cubic MgO (magnesium oxide) (Fm3̄m), Ga_Mg
functional: HSE06
remark: a lower state may be missing; a further charge may be stable; this method missed its lab check
max. stable charge state q: 1 e
lowest stable charge state: -1 e

hexagonal GaN, Hf_Ga
functional: HSE06
remark: a further charge may be stable; this method missed its lab check
max. stable charge state q: 1 e
lowest stable charge state: 0.00 e

zincblende InAs (F4̄3m), Siᵢ
functional: r2SCAN+rVV10 with HSE06 band edges
remark: a lower state may be missing; this method missed its lab check
max. stable charge state q: 2 e
lowest stable charge state: 0.00 e

zinc-blende CdS (F-43m), F on S's site
functional: r2SCAN with HSE06 band edges
remark: this method missed its lab check
max. stable charge state q: 1 e
lowest stable charge state: 0.00 e

InSb-I, Sn_In
functional: HSE06
remark: this method missed its lab check
max. stable charge state q: 1 e
lowest stable charge state: 0.00 e

orthorhombic Ta₃N₅ (tantalum nitride) (Cmcm), Al_Ta, site 8f (6 × N, mean bond length 2.09 Å)
functional: r2SCAN with HSE06 band edges
max. stable charge state q: 2 e
lowest stable charge state: -2 e

hexagonal La₂O₃ (P3̄m1), Sc_La
functional: DD-RSH-CAM
remark: the carriers may be the host's own; a charge may not be stable
max. stable charge state q: 2 e

B-Ta₂O₅, Pdᵢ
functional: HSE06
remark: a further charge may be stable; a lower state may be missing; this method missed its lab check
max. stable charge state q: 4 e
lowest stable charge state: 0.00 e

monoclinic As2Se3 (P21/c), interstitial Ru
functional: HSE06
remark: a lower state may be missing; a further charge may be stable; this method missed its lab check
max. stable charge state q: 2 e
lowest stable charge state: -2 e

α-GeTe (R3m), Bi on Te's site
functional: HSE06
remark: this method missed its lab check
max. stable charge state q: 0.00 e
lowest stable charge state: -1 e

tetragonal GeSi₃ (P4̄m2), Cu_Si, ordered alloy, host site 2g (neighbors: 2 × Si, 2 × Ge, ⟨d⟩ = 2.38 Å)
functional: DD-RSH-CAM
remark: a further charge may be stable; this method missed its lab check
max. stable charge state q: 0.00 e

zincblende InP, Ta_In
functional: DD-RSH-CAM
max. stable charge state q: 2 e
lowest stable charge state: 0.00 e

2H-MoS₂, Agᵢ
functional: r2SCAN+rVV10 with HSE06 band edges
remark: a lower state may be missing
max. stable charge state q: 1 e
lowest stable charge state: 0.00 e

wurtzite ZnO, C_Zn
functional: HSE06
remark: a further charge may be stable
max. stable charge state q: 2 e
lowest stable charge state: 0.00 e

diamond cubic Si (Fd3̄m), O_Si
functional: HSE06
remark: a further charge may be stable
max. stable charge state q: 0.00 e
lowest stable charge state: -1 e

BN (F-43m), H on N's site
functional: HSE06
max. stable charge state q: 2 e
lowest stable charge state: -2 e

trigonal YOF, C_F
functional: DD-RSH-CAM
max. stable charge state q: 5 e
lowest stable charge state: -3 e

2H-WS2 (P63/mmc), Al on W's site
functional: DD-RSH-CAM
remark: a lower state may be missing; this method missed its lab check
max. stable charge state q: 0.00 e

rutile GeO₂, As_Ge
functional: DD-RSH-CAM
remark: a lower state may be missing; a further charge may be stable; this method missed its lab check
max. stable charge state q: 1 e
lowest stable charge state: -1 e

CuAu-I AlGaAs₂, Bᵢ, ordered alloy
functional: r2SCAN with HSE06 band edges
remark: a lower state may be missing; a further charge may be stable
max. stable charge state q: 1 e
lowest stable charge state: -1 e

α-Al₂O₃ (R3̄c), Pdᵢ
functional: r2SCAN with HSE06 band edges
remark: a further charge may be stable; a lower state may be missing; the guest may have taken a host atom's site
max. stable charge state q: 4 e

β-Si₃N₄, Fe_Si
functional: r2SCAN with HSE06 band edges
remark: this method missed its lab check
max. stable charge state q: 1 e
lowest stable charge state: -2 e

monoclinic InAl₇N₈ (indium aluminum nitride) (Cm), Fe_In, ordered alloy
functional: HSE06
remark: this method missed its lab check
max. stable charge state q: 1 e
lowest stable charge state: -1 e

anatase TiO₂, Rh_Ti
functional: DD-RSH-CAM
remark: a further charge may be stable
max. stable charge state q: 3 e
lowest stable charge state: -1 e